Calculated properties

uncovered (110) face of tungsten, surface W atom (bonded to H and 10 W; level with the adsorbate-free surface's top heavy atom) beside intact adsorbed Ta(NMe2)5, 0.88 nm⁻² coverage by PBEsol ΔSCF on r2SCAN+rVV10 geometries (remark: its lab check passed, but had no case like this; partly dissociated, with a bond stretched by over 18%; at best metastable, as a reacted form is lower) => BE(W 4f7/2) relative to the Fermi edge with single-line experimental calibration 31.14 eV, tungsten 4f7/2 core-electron binding energy shift (ΔCEBE) from the same level in the substrate -0.25 eV